First-principles data

1. aqueous etch step in which water, assisted by NH3, cleaves the Si-Si bond of the Si cluster model Si(SiH3)2(OH)-SiH3, 3 additional explicit water molecules, 1 M etchant, associative mechanism: ωB97M-V/C-PCM//B3LYP-D4 (remark: this method missed its lab check; rough, as its top isn't a saddle) Gibbs free energy barrier at 25 °C (largest rise from the reactants or any preceding minimum) 75.1 kJ/mol, log₁₀(k_TST/s⁻¹) per bond (25 °C, [etchant] = 1 M) -0.4
2. rupture of the Si–N linkage of Si(NH2)F2–NHSiH3 (a molecular model of silicon nitride) by HF and H3O⁺ acting together in water, reactants plus 3 explicit H2O, preformed etchant complex conc. 1 M, associative mechanism, alt. to lowest path found: ωB97M-V/SMD//B3LYP-D4 (remark: this method missed its lab check; ωB97M-V's Si-N barriers are far below those from measured etch rates) Gibbs free energy barrier at 25 °C (largest rise from the reactants or any preceding minimum) 50.1 kJ/mol
3. aqueous Ge–H oxidation reaction between CH3C(O)OOH and the Ge(GeH3)2F-H cluster model of Ge, extra explicit H2O: 3, etchant: 1 M, path: alternative to the lowest found, mechanism: one-step oxidation: PBE0-D3(BJ)/SMD//B3LYP-D4 (remark: this method missed its lab check; ωB97M-V's barriers for Ge and SiGe are far above those from measured etch rates) Gibbs free energy barrier at 25 °C (largest rise from the reactants or any preceding minimum) 96.4 kJ/mol
4. cleavage of the Si–O bond by aqueous F⁻ in the Si(OSiH3)2(OH)-OH cluster model of SiO2, 1 M etchant, 3 more waters treated explicitly, associative channel, distinct from the lowest-lying path found: DLPNO-CCSD(T)/CBS//B3LYP-D4 plus ωB97M-V/SMD solvation (remark: this method missed its lab check) Gibbs free energy barrier at 25 °C (largest rise from the reactants or any preceding minimum) 98.2 kJ/mol
5. the aqueous oxidation of the Si-Si bond of SiH3-SiH3 (a cluster model of silicon) by HO2⁻, 3 further explicit waters, etchant at 1 mol/L, an alternative to the lowest path found, multistep oxidation: ωB97M-V/C-PCM//B3LYP-D4 (remark: this method missed its lab check) Gibbs free energy barrier at 25 °C (largest rise from the reactants or any preceding minimum) 52.4 kJ/mol
6. the aqueous cleavage of the Si-Ge bond of SiH2(GeH3)-GeH3 (a cluster model of SiGe) by F⁻ with NH4⁺, 3 further explicit waters, etchant at 1 mol/L, its parts already together, direct path with no adduct: r²SCAN-D4/SMD//B3LYP-D4 (remark: this method missed its lab check; rough, as its top isn't a saddle; a lower path may exist; ωB97M-V's barriers for Ge and SiGe are far above those from measured etch rates) Gibbs free energy barrier at 25 °C (largest rise from the reactants or any preceding minimum) 102.7 kJ/mol, log10 of the per-bond transition state theory rate in s⁻¹ at 25 °C with 1 M preformed etchant complex -5.2
7. aqueous cleavage of the Si-Si bond of SiF-Si across the dimer of a nine-atom cage cut from Si(100) and capped with H (a cluster model of silicon) by F⁻, 3 additional explicit water molecules, 1 M etchant, associative mechanism: PBE0-D3(BJ)/SMD//B3LYP-D4 (remark: this method missed its lab check) Gibbs free energy barrier at 25 °C (largest rise from the reactants or any preceding minimum) 51.6 kJ/mol, log₁₀(k_TST/s⁻¹) per bond (25 °C, [etchant] = 1 M) 3.7
8. aqueous-phase reaction of F⁻ with Si(GeH3)(OH)2-H (SiGe cluster model) that breaks the Si-H bond, 1 M etchant, 3 more waters treated explicitly, associative channel, distinct from the lowest-lying path found: ωB97M-V/C-PCM//B3LYP-D4 (remark: this method missed its lab check) Gibbs free energy barrier at 25 °C (largest rise from the reactants or any preceding minimum) 63.7 kJ/mol
9. wet-chemical Si-Si bond oxidation by aqueous peracetic acid in a Si(SiH3)3-SiH3 cluster representing silicon, +3 explicit H2O, 1 M etchant, 1-step oxidation: r²SCAN-D4/SMD//B3LYP-D4 (remark: this method missed its lab check) Gibbs free energy barrier at 25 °C (largest rise from the reactants or any preceding minimum) 69.3 kJ/mol, log₁₀(k_TST/s⁻¹) per bond (25 °C, [etchant] = 1 M) 0.7
10. hydrolytic Si–N scission by the acid H3O⁺(aq) in a Si(NH2)(OH)2-NHSiH3 cluster representing silicon nitride, 3 additional explicit water molecules, 1 M etchant, associative mechanism: ωB97M-V/SMD//B3LYP-D4 (remark: this method missed its lab check; ωB97M-V's Si-N barriers are far below those from measured etch rates) Gibbs free energy barrier at 25 °C (largest rise from the reactants or any preceding minimum) 19.1 kJ/mol, log₁₀(k_TST/s⁻¹) per bond (25 °C, [etchant] = 1 M) 9.5
11. the aqueous cleavage of the Si-Cl bond of Si(OH)3-Cl by HF, 3 further explicit waters, etchant at 1 mol/L, direct path with no adduct: DLPNO-CCSD(T)/CBS//B3LYP-D4 plus ωB97M-V/SMD solvation (remark: this method missed its lab check) Gibbs free energy barrier at 25 °C (largest rise from the reactants or any preceding minimum) 54.1 kJ/mol, log₁₀(k_TST/s⁻¹) per bond (25 °C, [etchant] = 1 M) 3.3
12. the aqueous oxidation of the Si-Si bond of Si(GeH3)2(OH)-SiH3 (a cluster model of SiGe) by H2O2, 3 further explicit waters, etchant at 1 mol/L, an alternative to the lowest path found, multistep oxidation: LC-ωPBE-D3(BJ)/SMD//B3LYP-D4 (remark: this method missed its lab check) Gibbs free energy barrier at 25 °C (largest rise from the reactants or any preceding minimum) 142.1 kJ/mol
13. breaking of the Si–O bond by aqueous HF plus H3O⁺ in a Si(NH2)3-OSiH3 cluster representing silicon oxynitride, 3 additional explicit water molecules, 1 M preassociated etchant, associative pathway: LC-ωPBE-D3(BJ)/SMD//B3LYP-D4 (remark: this method missed its lab check; probably overstates the barrier, as another protonated group would leave first) ΔG‡ at 25 °C (maximum rise in G from the reactants or any prior on- or off-path minimum) 104.1 kJ/mol, log10 of the per-bond transition state theory rate in s⁻¹ at 25 °C with 1 M preformed etchant complex -5.4
14. wet-etch step in which HBr in water breaks the In-N bond of the InN cluster model InCl2(H2O)-NH2, explicit solvation by 3 extra waters, 1 molar etchant in preassociated form, bond from metal to entering group formed first: ωB97M-V/SMD//B3LYP-D4 (remark: this method missed its lab check; the metal has fewer neighbors than in many solids, so may react far more easily than its film; the metal may hold too few waters; ωB97M-V's barriers on metals are below measured ones) Gibbs free energy barrier at 25 °C (largest rise from the reactants or any preceding minimum) 51.4 kJ/mol, log10 of the per-bond transition state theory rate in s⁻¹ at 25 °C with 1 M preformed etchant complex 3.8
15. the aqueous cleavage of the Si-O bond of Si(OH)2(O⁻)-OSiH3 (a cluster model of SiO2 in an alkali) by water, 3 further explicit waters, in pure water, associative path: PBE0-D3(BJ)/SMD//B3LYP-D4 (remark: this method missed its lab check) Gibbs free energy barrier at 25 °C (largest rise from the reactants or any preceding minimum) 59.9 kJ/mol, log10 of the per-bond transition state theory rate in s⁻¹ at 25 °C in pure H2O 2.3
16. aqueous cleavage of the Si-N bond of Si(NH2)3-NH2 (a cluster model of silicon nitride) by water (helped by NH4⁺), 1 M etchant, 3 more waters treated explicitly, associative channel, distinct from the lowest-lying path found: r²SCAN-D4/SMD//B3LYP-D4 (remark: this method missed its lab check; ωB97M-V's Si-N barriers are far below those from measured etch rates) Gibbs free energy barrier at 25 °C (largest rise from the reactants or any preceding minimum) 39.8 kJ/mol